We ran PBEsol on Al₂Ga₂O₈Sn (C2/m) (remark: doubtful) and found that its directionally averaged hole effective mass (harmonic mean) is 3.253 m₀.